Compound  System  Theory  Remark  Result
a regular Si-O bond near the interface of amorphous Al2O3 on amorphous SiO2  0.4 Å into the amorphous Al2O3 from interface 1, total charge 0, reaction: Si-O + H2O → Si-OH + H-O  r2SCAN + harmonic transition-state theory  one path at one site in one model; only H's modes are counted, with one too many at the saddle; no tunnelling; not checked against measurements  forward H/D kinetic isotope effect at 125 °C 1.1; forward H/D kinetic isotope effect at 400 °C 1.0; KIE (kH/kD) of the reverse reaction at 125 °C 1.0; KIE (kH/kD) of the reverse reaction at 400 °C 1.0
oxygen vacancy near the interface between nitrided SiO2 and the polar faces of 4H-SiC  2.1 Å into the amorphous SiO2 from interface 1, the Si face, (0001), of 4H-SiC against nitrided SiO2, total charge 0, reaction: Si-Si + HF → Si-F + H-Si  r2SCAN + harmonic transition-state theory  one path at one site in one model; an end point may not be fully relaxed; only H's modes are counted; no tunnelling; not checked against measurements  forward H/D kinetic isotope effect at 125 °C 4.1; forward H/D kinetic isotope effect at 400 °C 2.5; KIE (kH/kD) of the reverse reaction at 125 °C 2.7; KIE (kH/kD) of the reverse reaction at 400 °C 1.9
O vacancy near the interface of SiO2 on the polar faces of Al0.25Ga0.75N  3.0 Å into the amorphous SiO2 from interface 1, the metal face, (0001), of Al0.25Ga0.75N against SiO2, total charge 0, reaction: Si-Si + H2O → Si-OH + H-Si  r2SCAN + harmonic transition-state theory  one path at one site in one model; may include a change elsewhere in the stack; only H's modes are counted; no tunnelling; not checked against measurements  forward H/D kinetic isotope effect at 125 °C 3.7; forward H/D kinetic isotope effect at 400 °C 2.3; KIE (kH/kD) of the reverse reaction at 125 °C 2.2; KIE (kH/kD) of the reverse reaction at 400 °C 1.7
oxygen vacancy near the SiO2/Si(001) interface  1.3 Å into the amorphous SiO2 from interface 1, total charge 0, reaction: Si-Si + HF → Si-F + H-Si  r2SCAN + harmonic transition-state theory  one path at one site in one model; only H's modes are counted; no tunnelling; not checked against measurements  forward H/D kinetic isotope effect at 125 °C 3.5; forward H/D kinetic isotope effect at 400 °C 2.3; KIE (kH/kD) of the reverse reaction at 125 °C 2.6; KIE (kH/kD) of the reverse reaction at 400 °C 1.9
Ga dangling-bond centre with two As and one O neighbours near the interface of Al2O3 and cation-terminated In0.5Ga0.5As(001)  0.5 Å into the In0.5Ga0.5As from interface 1, the upper cation-terminated (001) face of In0.5Ga0.5As against Al2O3, total charge 0, reaction: Ga-H + H′2 → Ga-H′ + HH′  r2SCAN + harmonic transition-state theory  one path at one site in one model; only H's modes are counted; no tunnelling; not checked against measurements  forward H/D kinetic isotope effect at 125 °C 1.7; forward H/D kinetic isotope effect at 400 °C 1.6; KIE (kH/kD) of the reverse reaction at 125 °C 1.7; KIE (kH/kD) of the reverse reaction at 400 °C 1.6
HfO2 on SiO2 on Si(110)  Si dangling bond (backed by three Si, a centre of the Pb family) near the interface, 0.6 Å into the Si from interface 4, the lower (110) face of Si against SiO2, total charge 0, reaction: Si• + H2 → Si-H + H  r2SCAN + harmonic transition-state theory  one path at one site in one model; the released atom ends up bonded, not free; only H's modes are counted; no tunnelling; the same calculation in HSE06 missed its lab check  forward H/D kinetic isotope effect at 125 °C 4.6; forward H/D kinetic isotope effect at 400 °C 2.9; KIE (kH/kD) of the reverse reaction at 125 °C 3.8; KIE (kH/kD) of the reverse reaction at 400 °C 2.2
near-interface V_S, amorphous HfO2 on 1L MoS2  1.5 Å into the monolayer MoS2 from interface 2, total charge 0, reaction: the S vacancy + H2 → 2 H on its cations  r2SCAN+rVV10 + harmonic transition-state theory  one path at one site in one model; a lower spin state wasn't relaxed; only H's modes are counted; no tunnelling; not checked against measurements  forward H/D kinetic isotope effect at 125 °C 1.8; forward H/D kinetic isotope effect at 400 °C 1.6; KIE (kH/kD) of the reverse reaction at 125 °C 1.1; KIE (kH/kD) of the reverse reaction at 400 °C 1.1
near-interface V_O, amorphous SiO2 on 1L MoS2  8.0 Å into the amorphous SiO2 from interface 1, total charge 0, reaction: Si-Si + H2 → Si-H + H-Si  r2SCAN+rVV10 + harmonic transition-state theory  one path at one site in one model; may include a change elsewhere in the stack; only H's modes are counted; no tunnelling; not checked against measurements  forward H/D kinetic isotope effect at 125 °C 1.7; forward H/D kinetic isotope effect at 400 °C 1.9; KIE (kH/kD) of the reverse reaction at 125 °C 2.4; KIE (kH/kD) of the reverse reaction at 400 °C 1.8
Al2O3/GaN(0001) interface with a nearby nitrogen vacancy  6.1 Å into the GaN from interface 2, the N face, (000-1), of GaN against Al2O3, total charge +2, reaction: H in the N vacancy → the vacancy + H on a nearby anion  r2SCAN + harmonic transition-state theory  one path at one site in one model; only H's modes are counted; no tunnelling; not checked against measurements  forward H/D kinetic isotope effect at 125 °C 1.1; forward H/D kinetic isotope effect at 400 °C 1.3
SiO2 on Si0.5Ge0.5(001) coherently strained to Si  Si dangling bond (backed by two Si and one Ge, a model of the Pb1 centre) near the interface, 1.0 Å into the Si0.5Ge0.5 from interface 1, total charge 0, reaction: Si• + HF → Si-F + H  r2SCAN + harmonic transition-state theory  one path at one site in one model; a route with other bond changes is lower; the released atom ends up bonded, not free; only H's modes are counted; no tunnelling; not checked against measurements  forward H/D kinetic isotope effect at 125 °C 5.9; forward H/D kinetic isotope effect at 400 °C 2.9; KIE (kH/kD) of the reverse reaction at 125 °C 2.9; KIE (kH/kD) of the reverse reaction at 400 °C 1.9
an O vacancy near the interface of amorphous Hf0.5Zr0.5O2 on amorphous SiO2  5.4 Å into the amorphous SiO2 from interface 1, total charge 0, reaction: Si-Si + H2 → Si-H + H-Si  r2SCAN + harmonic transition-state theory  one path at one site in one model; only H's modes are counted; no tunnelling; not checked against measurements  forward H/D kinetic isotope effect at 125 °C 1.4; forward H/D kinetic isotope effect at 400 °C 1.7